Within MACE-MPA-0 (machine-learned potential), a neutral missing Ga atom (site 3 of 3) in Ga₅As₄Sb in I-4m2, No. 119 (30-atom cell, from the pure elements) is found to have a defect formation energy of 1.5 eV.

A neutral Ba-on-La antisite in BaLaTe2 in P4/mmm (32-atom cell, from the pure elements) was studied in r2SCAN, where its defect formation energy equals -0.8 eV.

Within r2SCAN, a neutral missing Sb atom (next to 1 Ga and 3 In) in Ga₂In₃Sb₅ in Cm, No. 8 (30-atom cell, from the pure elements) is found to have a defect formation energy of 2.6 eV.

Within optB88-vdW, a neutral missing Mo atom (14-fold site) in Mo₆Ta₅Zr in C2/m, No. 12 (24-atom cell, from the pure elements) (remark: doubtful: it includes the strain energy of another functional's geometry) is found to have a defect formation energy of 2.6 eV.

A neutral H interstitial in Cr₂FeSrO₈ in P-3m1, No. 164 (36-atom cell, from the pure elements) was studied in r2SCAN (remark: doubtful), where its defect formation energy equals -0.2 eV.

Within OFR2, a neutral Hf-on-Pt antisite (site 3 of 4) in Hf2Pt9Bi in P4/mmm (24-atom cell, from the pure elements) (remark: doubtful: it includes the strain energy of another functional's geometry) is found to have a defect formation energy of 0.5 eV.

Within r2SCAN, a neutral Bi vacancy in Sr2HgPBi in P21/m (30-atom cell, from the pure elements) is found to have a defect formation energy of 1.7 eV.

Within HSE06, a neutral Ru-on-Cu antisite defect in CuRu₂Nb in P4/mmm, No. 123 (32-atom cell, from the pure elements) (remark: doubtful: it includes the strain energy of another functional's geometry) is found to have a defect formation energy of -0.7 eV.

A neutral Mg interstitial in Mg2Cd3S4Te in R3m (40-atom cell, from the pure elements) was studied in r²SCAN+D3(BJ)-ATM, where its defect formation energy equals 2.4 eV.

Within MACE-MPA-0 (machine-learned potential), a neutral missing Al atom (site 2 of 2) in AlRuBa₂O₆ in R-3m, No. 166 (40-atom cell, from the pure elements) (remark: not the ground state) is found to have a defect formation energy of 7.1 eV.

Within PBEsol, a neutral missing Sr atom in Cu₃AgSr₂Sb₄ in P-4m2, No. 115 (40-atom cell, from the pure elements) is found to have a defect formation energy of 3.4 eV.

Within optB88-vdW, a neutral Zn vacancy (next to 3 S and 1 Se) in Mg2Zn3S4Se in Cm (30-atom cell, from the pure elements) (remark: doubtful: it includes the strain energy of another functional's geometry) is found to have a defect formation energy of 3.9 eV.

A neutral missing Ti atom (site 1 of 2) in Ta₃Ti₃Ge₄ in C2, No. 5 (30-atom cell, from the pure elements) was studied in r2SCAN, where its defect formation energy equals 3.2 eV.

A neutral native N interstitial in V₂Zr₃HfN₆ in P-1, No. 2 (24-atom cell, from the pure elements) was studied in HSE06 (remark: doubtful: it includes the strain energy of another functional's geometry), where its defect formation energy equals 3.4 eV.

A neutral missing As atom (site 1 of 2) in Al₄NAs₃ in C2, No. 5 (48-atom cell, from the pure elements) was studied in PET-OMAD-S (machine-learned potential), where its defect formation energy equals 1.6 eV.

A neutral Sc-on-Y antisite in Y3Sc2Al3O12 in Ia-3d (80-atom cell, from the pure elements) was studied in PBEsol, where its defect formation energy equals 1.0 eV.

Within r2SCAN, a neutral Ru vacancy in RuRh3Al4 in Pmmm (32-atom cell, from the pure elements) is found to have a defect formation energy of 2.2 eV.

A neutral missing Sn atom in BiSnIn in P3m1, No. 156 (27-atom cell, from the pure elements) was studied in PBEsol, where its defect formation energy equals 0.4 eV.

Within HSE06, a neutral native O interstitial in SnLa₆O₁₂ in R-3, No. 148 (38-atom cell, from the pure elements) (remark: doubtful: it includes the strain energy of another functional's geometry) is found to have a defect formation energy of 0.1 eV.

A neutral missing Al atom (next to 2 Al, 2 As and 4 P) in Al₂PAs in C2/m, No. 12 (32-atom cell, from the pure elements) was studied in PET-OMAD-S (machine-learned potential), where its defect formation energy equals 1.8 eV.

Within r2SCAN, a neutral missing Ir atom (next to 10 Ir and 2 Ta) in Ir₇Ta in Fm-3m, No. 225 (32-atom cell, Ta-rich) (remark: doubtful) is found to have a defect formation energy of 1.9 eV.

A neutral missing Cd atom (site 1 of 3) in Cd₆SSe₂Te₃ in P-4m2, No. 115 (24-atom cell, from the pure elements) was studied in r2SCAN (remark: doubtful: the cell, or its vacuum, may be too small for this result), where its defect formation energy equals 2.7 eV.

A neutral H interstitial in SnGa₄Pd₃Ba₂ in C222, No. 21 (30-atom cell, from the pure elements) was studied in vdW-DF2 (remark: doubtful: it includes the strain energy of another functional's geometry), where its defect formation energy equals 0.3 eV.

A neutral H interstitial in Ca₆S₅ in C2/m, No. 12 (33-atom cell, S-rich) was studied in r2SCAN, where its defect formation energy equals -0.6 eV.

A neutral H interstitial in Rb4KI5 in Immm (30-atom cell, from the pure elements) was studied in HSE06, where its defect formation energy equals 2.2 eV.

A neutral Ag vacancy (site 2 of 2) in Ag3CuI4 in I-42m (32-atom cell, from the pure elements) was studied in r2SCAN, where its defect formation energy equals 0.3 eV.

A neutral V interstitial in SrHfV2O8 in P-3m1 (36-atom cell, from the pure elements) was studied in r2SCAN, where its defect formation energy equals 1.1 eV.

Within r2SCAN, a neutral missing Cu atom in Ga₂CuInO₄ in C2/m, No. 12 (32-atom cell, from the pure elements) is found to have a defect formation energy of 0.4 eV.

A neutral missing Bi atom in BiMgBaH in P3m1, No. 156 (32-atom cell, from the pure elements) was studied in PBEsol, where its defect formation energy equals 2.7 eV.

A neutral missing O atom (4-fold site) in MgSrS₂O₈ in R-3, No. 148 (48-atom cell, from the pure elements) was studied in r²SCAN+D4, where its defect formation energy equals 3.2 eV.

Within optB88-vdW, a neutral Ba-on-In antisite defect in In₂BaS₂Se₂ in Cccm, No. 66 (28-atom cell, from the pure elements) (remark: doubtful: it includes the strain energy of another functional's geometry) is found to have a defect formation energy of -1.3 eV.

Within SevenNet-l3i5 (machine-learned potential), a neutral Au-on-Pt antisite defect (next to 2 Au and 10 Pt) in AuPt₃ in Pmmm, No. 47 (32-atom cell, Pt-rich) is found to have a defect formation energy of -0.1 eV.